First-principles data

Task: estimate the DFT (PBE) result for the (11-20) surface of CoFe [P-6m2, No. 187] (6.1-Å-thick slab) (remark: doubtful: it includes the strain energy of another functional's geometry).
Answer: γ_surf 2.71 J/m2

Task: estimate the DFT (PBEsol) result for the (010) surface of MgAgN [Pnma, No. 62] (7.1-Å-thick slab).
Answer: γ_surf 1.22 J/m2

Task: estimate the MACE-MPA-0 (machine-learned potential) result for the (001) surface of C54 TiSi2 [Fddd] (8.5 Å film).
Answer: γ_surf 1.75 J/m2

Q: What does DFT (PBEsol) give for the (11-20) surface of HfZrC2 [R-3m] (6.6 Å film)?
A: The γ_surf is 3.60 J/m2.

Task: estimate the DFT (PBE) result for the (010) surface of VMoH [Cm, No. 8] (4.7-Å-thick slab).
Answer: γ_surf 2.63 J/m2

Task: estimate the PET-MAD-S 1.6 (machine-learned potential) result for the (11-20) surface of Rb₄IrAuC₄ [P-3m1, No. 164] (11.0-Å-thick slab).
Answer: γ_surf 0.32 J/m2

Q: What does MACE-MPA-0 (machine-learned potential) give for the (11-20) surface of alpha-Ti [P63/mmc] (5.8 Å film)?
A: The γ_surf is 1.78 J/m2.
Measurements on Ti (P63/mmc) find a mean surface energy of 1.7 J/m².

Task: estimate the DFT-LDA result for the (010) surface of FeNiB [Ima2, No. 46] (7.5-Å-thick slab) (remark: doubtful: it includes the strain energy of another functional's geometry).
Answer: γ_surf 3.78 J/m2

Q: What does r2SCAN meta-GGA give for the (110) surface of LiGe₂N₃ [Cmc2₁, No. 36] (4.8-Å-thick slab)?
A: The γ_surf is 1.52 J/m2.

Task: estimate the revPBE result for the (0001) surface of Ag₃Cd [P6₃/mmc, No. 194] (4.8-Å-thick slab) (remark: doubtful: it includes the strain energy of another functional's geometry).
Answer: γ_surf 0.44 J/m2

Task: estimate the DFT (PBE) result for the (100) surface of marcasite-type RuAs2 [Pnnm] (5.4 Å film) (remark: doubtful: it includes the strain energy of another functional's geometry).
Answer: γ_surf 1.94 J/m2

Task: estimate the DFT (PBEsol) result for the (101) surface of ZrO2 [P42/nmc] (14.7 Å film).
Answer: γ_surf 1.17 J/m2
In the lab, ZrO2 (tetragonal, P42/nmc) shows a mean surface energy of 0.9 J/m² (nanostructure, surface enthalpy, nanocrystalline samples, area from XRD crystallite size, oxide melt solution calorimetry).

Q: What does PET-MAD-S 1.6 (machine-learned potential) give for the (010) surface of W3GeSi5 [Imm2] (9.8 Å film)?
A: The γ_surf is 2.97 J/m2.

Task: estimate the DFT (PBEsol) result for the (110) surface of zinc-blende InN (10.7-Å-thick slab) (remark: doubtful: it includes the strain energy of another functional's geometry).
Answer: γ_surf 1.40 J/m2

Task: estimate the DFT (PBEsol) result for the (010) surface of IrCuGe2 [Pnnm] (9.8 Å film).
Answer: γ_surf 1.36 J/m2

Task: estimate the PW91 result for the (001) surface of cubic ScN (4.5-Å-thick slab) (remark: doubtful: it includes the strain energy of another functional's geometry).
Answer: γ_surf 1.27 J/m2

Q: What does DFT (PBEsol) give for the (100) surface of Ca₄Bi₂O [I4/mmm, No. 139] (9.4-Å-thick slab)?
A: The γ_surf is 0.87 J/m2.

Task: estimate the PET-OMat-S (machine-learned potential) result for the (100) surface of ordered TaAs₀.₅P₀.₅ [Imm2, No. 44] (10.1-Å-thick slab).
Answer: γ_surf 2.31 J/m2

Q: What does r2SCAN meta-GGA give for the (0001) surface of alpha-quartz SiO₂ (11.0-Å-thick slab) (remark: doubtful: it includes the strain energy of another functional's geometry)?
A: The γ_surf is 2.50 J/m2.
Experimentally, SiO2 (quartz, P3121) has a mean surface energy of 0.78 J/m² (powder).

Task: estimate the r2SCAN meta-GGA result for the (101) surface of β-MoGe₂ [I4/mmm, No. 139] (9.3-Å-thick slab) (remark: doubtful: it includes the strain energy of another functional's geometry).
Answer: γ_surf 1.66 J/m2

Q: What does DFT (PBE) give for the (11-20) surface of VN [P6₃mc, No. 186] (4.5-Å-thick slab) (remark: doubtful: it includes the strain energy of another functional's geometry)?
A: The γ_surf is 1.34 J/m2.

Task: estimate the PET-MAD-S 1.6 (machine-learned potential) result for the (110) surface of rock-salt ZrC [Fm-3m, No. 225] (9.9-Å-thick slab).
Answer: γ_surf 3.46 J/m2
As measured, ZrC (Fm-3m) has a mean surface energy of 0.9 J/m².

Task: estimate the revPBE result for the (001) surface of Au [Fm-3m] (10.2 Å film) (remark: doubtful: it includes the strain energy of another functional's geometry).
Answer: γ_surf 0.60 J/m2
Measurements on Au (fcc, Fm-3m) find a mean surface energy of 1.4 J/m².

Q: What does r2SCAN meta-GGA give for the (11-20) surface of K₂PtSi₂ [P-3m1, No. 164] (8.6-Å-thick slab) (remark: doubtful: the cells may differ in a second way, such as a distortion that only some of them made, so their differences needn't come from the stated change)?
A: The γ_surf is 0.20 J/m2.

Q: What does r2SCAN meta-GGA give for the (101) surface of RhPb₂ [I4/mcm, No. 140] (6.7-Å-thick slab) (remark: doubtful: it includes the strain energy of another functional's geometry)?
A: The γ_surf is 0.61 J/m2.

Q: What does rVV10 give for the (010) surface of PtNiSi2 [Pmc21] (17.6 Å film) (remark: doubtful: it includes the strain energy of another functional's geometry)?
A: The γ_surf is 2.08 J/m2.

Q: What does DFT (PBEsol) give for the (100) surface of tetragonal BaFe₂As₂ (7.8-Å-thick slab) (remark: doubtful)?
A: The γ_surf is 1.32 J/m2.

Q: What does DFT-LDA give for the (11-20) surface of AgGaO2 [P3m1] (6.2 Å film)?
A: The γ_surf is 0.35 J/m2.

Task: estimate the DFT (PBEsol) result for the (0001) surface of corundum-type In₂O₃ (9.8-Å-thick slab) (remark: doubtful: it includes the strain energy of another functional's geometry).
Answer: γ_surf 1.14 J/m2

Q: What does PET-OMat-S (machine-learned potential) give for the (010) surface of BiSbSeTe₂ [Cm, No. 8] (4.2-Å-thick slab)?
A: The γ_surf is 0.16 J/m2.

Q: What does DFT (PBEsol) give for the (001) surface of TiIrSi₂ [P2₁/m, No. 11] (12.0-Å-thick slab)?
A: The γ_surf is 2.11 J/m2.

Task: estimate the r2SCAN meta-GGA result for the (11-20) surface of ordered Mg₀.₂₅Cd₀.₇₅Te [R3m, No. 160] (4.6-Å-thick slab) (remark: doubtful: it includes the strain energy of another functional's geometry).
Answer: γ_surf 0.25 J/m2